DFT results

crystal; system; functional; remark; O 1s core-level binding energy shift relative to the O average in the defect-free film [eV]
reduced-density amorphous InGaZnO4 (ρ = 5.24 g cm⁻³); "O atom (neighbours Ga at 1.77 Å (which has 4 O), Zn at 1.96 Å (4 O), Zn at 1.97 Å (4 O); 2.96 Å from the defect) at an O vacancy holding one H (charge +1; as H on metal; the missing O was bonded to 2 Ga and 1 Zn; nearest metals Ga at 1.8 Å, Zn at 2.0 Å, Ga at 2.7 Å, Zn at 3.1 Å and Zn at 3.6 Å)"; r2SCAN ΔSCF; "not checked against measurements; a learned potential made the glass; without the cell's charged background, about 0.2 eV higher per unit of positive charge"; 0.29